With r2SCAN meta-GGA, we obtain for LaYCo2Sn2C (space group Cm) a states at the Fermi level per eV per atom of its element (C 2p) of 0.24.